Computed values

Crystal & Space group & System & Functional & Remark & Result \\
\hline
Cl-capped silicon (100)-(2×1) surface, one Cl on each atom of the dimers & - & SiCl4 adsorbed, cell footprint 1.18 nm², gas pressure set to 10 Pa & transition-state theory on ωB97M-V//r²SCAN+rVV10 & not checked against measurements & log10 of the equilibrium fractional coverage of the molecular (non-dissociated) precursor state at 250 °C, ignoring its reactions -9.3 \\
wurtzite GaN with Sc on 8.33% of the cation sites & - & (0001) film at 0% biaxial strain, one quasi-random Ga44Sc4N48 cell, uniform polarization reversal through the layered hexagonal structure & r²SCAN+rVV10 & - & spontaneous polarization P_s (half the switched charge along c) 130.4 μC/cm2; average displacement of the anions with respect to the cations 1.262 Å; effective anion charge averaged over the switching path -2.98 e \\
zincite (zinc oxide) & - & In at an interstitial site (Inᵢ), in the most stable geometry along its diffusion pathway & hybrid DFT (HSE06) & depends on the cell's size; not checked against measurements & defect relaxation volume in charge state +3 at E_F = E_VBM 25.4 Å³; relaxation volume for q = +3, E_F at the CBM 33.2 Å³ \\
adsorbed cyclo-CH(O)CH₂CHCHCHCH₂CH₂CH on the (111) surface of copper & - & - & RPBE//rev-vdW-DF2 & the same calculation in rev-vdW-DF2 missed its lab check & E_f [H₂O(g)/CH₄(g)/H₂(g) reference] 12.27 eV \\
H/Si₀.₅Ge₀.₅(100)-(2×1) (1 H per dimer atom) + HF (4.9 nm⁻²) & - & recoil ejection of F from the surface, 7.923 eV primary knock-on atom F in the topmost position, 1 F–Si bond to the slab, directed along the normal toward vacuum, 1.22 nm² cell, 0 K, one simulation & r²SCAN molecular dynamics & - & local magnetic moment in the atomic spheres of the F at 6.27 fs 0.00 μB; local magnetic moment in the atomic spheres of the F at 13.78 fs 0.00 μB; local magnetic moment in the atomic spheres of the F at 22.68 fs 0.00 μB; local magnetic moment in the atomic spheres of the F at 33.18 fs 0.44 μB; local magnetic moment in the atomic spheres of the F at 46.68 fs 0.51 μB; local magnetic moment in the atomic spheres of the F at 63.18 fs 0.55 μB \\
cubic gold & Fm3̄m & self-supporting film (orientation (111), thickness 4.05 nm), 17-atomic-layer-thick film & PBEsol + non-self-consistent spin-orbit coupling on rescaled r²SCAN geometries & - & density of states at the Fermi level 0.307 states/(eV atom) \\
a 6-atom Ti cluster on Ta(110) & - & unreacted with the surface & RPBE & the same calculation in r2SCAN+rVV10 missed its lab check & energy of the heaped or upright form less the flat-lying form 1.37 eV \\
Ru(0001) with a quarter monolayer of atomic oxygen adsorbed at hcp hollows in a (2×2) arrangement & - & C atom (in C3H9AlN; bonded to 3 H and N; one of 3 alike) of reacted AlH3(NMe3) (split into C3H11AlN (on O and Ru) and H (on Ru)), coverage 0.99 × 10¹⁴ cm⁻² & PBEsol ΔSCF on r²SCAN+rVV10 geometries & not checked against measurements; other products may be lower; the hole is probably overscreened in this small cell & core-level C 1s binding-energy shift (relative to C bonded to 3 H and N in gaseous AlH3(NMe3), after adding the adsorbate-free surface's work function) 0.31 eV \\
a-InGaZnO₄ model prepared by cooling at 3 K/ps & - & Zn atom (bonded to 4 O; 3.16 Å from the defect) at an O vacancy holding one H (charge +1; as H on metal; the missing O was bonded to 2 Ga and 1 Zn; nearest metals Ga at 1.8 Å, Ga at 2.0 Å, Zn at 2.7 Å, Zn at 2.9 Å and Zn at 3.2 Å) & DFT (r2SCAN) & not checked against measurements; a learned potential made the glass; without the cell's charged background, about 0.2 eV higher per unit of positive charge; with the core hole its sign may differ & ΔE_B(Zn 1s, initial state) with respect to the pristine-film Zn average 0.01 eV; Zn 1s BE shift (initial state only, same atom, defective minus pristine) 0.02 eV \\
a-Si₃N₄ surface bearing 4.3 NH₂ groups and 4.3 NH groups per nm² & - & tricarbonyl(trimethylenemethane)ruthenium adsorbed on a full inhibitor layer of HCOOH (bound by HCOOH + NH2* → CHO2* + NH3; 4.3 per nm²), 1.16 nm² periodic slab model & optB88-vdW//r²SCAN+rVV10 & not checked against measurements; one patch of a glass that a learned potential made; the slab has a lower form & adsorption energy for molecular (undissociated) adsorption, negative if favourable -0.79 eV \\
dissociative ionization of gas-phase AlH₃(CO) by electron impact to give AlH₂(CO)⁺ + H + 2e⁻ & - & - & CCSD(T)//ωB97X-D3(BJ) & not checked against measurements & thermodynamic threshold (T = 0 K) 10.10 eV \\
wurtzite AlN with Ca on 8.33% of the cation sites and Si on 8.33% of the cation sites & - & (0001) film at +3% biaxial strain, one quasi-random Al40Ca4Si4N48 cell & DFT (r2SCAN) & the same calculation in r2SCAN+rVV10 missed its lab check & k_t^2 14.9 % \\